* trigonal WSeTe in P3m1, #156, Bi dopant on a Te site (BiTe) (site 4 of 4), Bi doping level: 25%: r2SCAN calculated E_gap (HOMO-LUMO) 0.000 eV
* CsCdF3 in R-3m, Au substituting for Cd, under +3% of biaxial strain in the (111) plane (on the ordered crystal's own axes), 25% Au: r2SCAN calculated E_gap (HOMO-LUMO) 1.212 eV
* YInSc4N6 in Cmmm, neutral N vacancy (site 1 of 4), 24-atom cell: PBE calculated E_gap (HOMO-LUMO) 0.000 eV
* trigonal WMoS₂Te₂ in P3m1, #156, P dopant on a S site (PS) (next to 3 W), 1/8 substitution: LDA calculated E_gap (HOMO-LUMO) 0.000 eV
* rhombohedral CdZn₂O₃ in R3, #146: PBEsol calculated E_gap (HOMO-LUMO) 0.144 eV, calculated largest Eg near the Fermi energy 0.260 eV
* Cu3N in Pm-3m, neutral Cu vacancy, 32-atom cell: PBE calculated E_gap (HOMO-LUMO) 0.000 eV
* monoclinic Pb₆SSe₃Te₂ in Pm, #6, neutral Se antisite on the Pb site (SePb) (site 6 of 6), cell size N_atoms = 24: PBEsol calculated E_gap (HOMO-LUMO) 0.000 eV
* orthorhombic InGa₅PSb₅ in Pmm2, #25, Si dopant on a Ga site (SiGa) (site 1 of 5), Si doping level: 10%: r2SCAN0 calculated E_gap (HOMO-LUMO) 0.000 eV
* MgCd2Zn3O6 in P3m1, Al substituting for Zn (site 3 of 3), 16.7% Al: HSE06 calculated E_gap (HOMO-LUMO) 0.000 eV
* monoclinic SnSi₂Ge₃ in Cm, #8, P dopant on a Ge site (PGe) (site 6 of 6), P doping level: 4.17%: PBEsol calculated E_gap (HOMO-LUMO) 0.000 eV
* 2H-AgInO₂ in P6₃/mmc, #194, Ge dopant on an In site (GeIn), 1/8 substitution: PBE calculated E_gap (HOMO-LUMO) 0.000 eV
* trigonal BaSn₂ in P3̄m1, #164, Cs dopant on a Ba site (CsBa), Cs doping level: 25%: rSCAN calculated E_gap (HOMO-LUMO) 0.000 eV
* InGaPAs in P3m1, neutral In vacancy (next to 4 As), 32-atom cell: PBE (remark: doubtful: the moment doesn't fit the electron count, so bands are partly filled on this k-mesh) calculated E_gap (HOMO-LUMO) 0.000 eV
* monoclinic InCu₇O₄ in C2/m, #12, neutral interstitial In (Inᵢ), cell size N_atoms = 36: optB88-vdW calculated E_gap (HOMO-LUMO) 0.000 eV
* antifluorite Mg2Ge in Fm-3m, Al substituting for Ge, 1 in 8: HSEsol calculated E_gap (HOMO-LUMO) 0.000 eV
* rhombohedral ordered AlP₀.₅As₀.₅ in R3m, #160, neutral As antisite on the Al site (AsAl) (next to 1 As and 3 P), cell size N_atoms = 28: PBEsol calculated E_gap (HOMO-LUMO) 0.493 eV
* rhombohedral SnSb₂S₂Te₂ in R3m, #160, Se dopant on a Te site (SeTe) (3-fold site), 1/8 substitution: TPSS calculated E_gap (HOMO-LUMO) 0.102 eV
* SnSi2 in P3m1, neutral Si vacancy (next to 1 Si and 3 Sn), 24-atom cell: r2SCAN calculated E_gap (HOMO-LUMO) 0.000 eV
* monoclinic HfTiV₂O₈ in Cm, #8: PBEsol0 calculated E_gap (HOMO-LUMO) 3.446 eV, maximum site-projected spin moment 0.722 Bohr magnetons
* hexagonal Al₂B₂N₂AsP in P6̄m2, #187, Se dopant on a P site (SeP), 1/4 substitution: optB88-vdW calculated E_gap (HOMO-LUMO) 0.000 eV
* monoclinic Pb₅SnSe₆ in P2/m, #10, Al dopant on a Pb site (AlPb) (site 3 of 3), 1/10 substitution: PBE calculated E_gap (HOMO-LUMO) 0.000 eV
* tetragonal TlCuZrN₂ in P4̄m2, #115, neutral missing Cu atom (VCu), cell size N_atoms = 40: HSEsol calculated E_gap (HOMO-LUMO) 0.000 eV
* Ge5Si3 in P3m1, Ga substituting for Ge (site 2 of 5), 5% Ga: GFN1-xTB (tight binding) calculated E_gap (HOMO-LUMO) 0.000 eV
* YScGaN3 in P3m1, C substituting for N (next to 3 Ga and 3 Sc), 1 in 12: HSE06 calculated E_gap (HOMO-LUMO) 0.534 eV, maximum site-projected spin moment 0.312 Bohr magnetons
* monoclinic MgZn₅O₆ in Cm, #8, Cu dopant on a Zn site (CuZn) (site 5 of 5), 1/15 substitution: PBE calculated E_gap (HOMO-LUMO) 0.000 eV
* rhombohedral In₂Ga₃As₄Sb in R3m, #160, Cd dopant on an In site (CdIn) (next to 4 As), Cd doping level: 16.7%: PBEsol calculated E_gap (HOMO-LUMO) 0.000 eV
* trigonal Ge₂Si in P3m1, #156, As dopant on a Ge site (AsGe) (next to 3 Ge and 1 Si), 6.25% As doping, in-plane biaxial strain of +4.5%, (0001) orientation (pseudocubic {111}): GFN1-xTB (tight binding) calculated E_gap (HOMO-LUMO) 0.000 eV
* orthorhombic ordered Ge₀.₂₅Si₀.₇₅ in Pmn2₁, #31, neutral interstitial Si (Siᵢ), +1.5% biaxial strain in the (001) plane, 32-atom supercell: GFN1-xTB (tight binding) calculated E_gap (HOMO-LUMO) 0.000 eV
* monoclinic ordered GaAs₀.₈Sb₀.₂ in Cm, #8, neutral interstitial Ga (Gaᵢ), cell size N_atoms = 30: LDA calculated E_gap (HOMO-LUMO) 0.000 eV
* trigonal ordered SnS₁.₅Se₀.₅ in P3m1, #156, Sb dopant on a Se site (SbSe), 1/4 substitution: revPBE+D3(BJ) calculated E_gap (HOMO-LUMO) 0.000 eV
* trigonal ordered MoS₀.₅Te₁.₅ in P3m1, #156, neutral missing Mo atom (VMo) (next to 6 Te), cell size N_atoms = 24: rev-vdW-DF2 calculated E_gap (HOMO-LUMO) 0.000 eV
* orthorhombic PbTiO₃ in Cmm2, #35, N dopant on an O site (NO) (2-fold site), 1-in-24 doping, with -2.4% equibiaxial strain parallel to (110): HSE06 calculated E_gap (HOMO-LUMO) 1.349 eV, total magnetization of the cell 1 Bohr magnetons, maximum site-projected spin moment 0.589 Bohr magnetons